Simulation summary

We ran LDA on ordered In0.5Ga0.5O [R3m] (remark: doubtful: it includes the strain energy of another functional's geometry) and found that its energy of formation is -1.48 eV per atom.
When Bi2SbSe3 [P3m1] is calculated with TPSS (remark: doubtful: it includes the strain energy of another functional's geometry), the energy of formation is -0.31 eV per atom.
We ran PET-OMAD-S (machine-learned potential) on ordered NbAs0.25P0.75 [C2] and found that its energy of formation is -1.00 eV per atom.
We ran vdW-DF-cx on PbSc2B2S7 [R32] (remark: doubtful: it includes the strain energy of another functional's geometry) and found that its energy of formation is -0.93 eV per atom.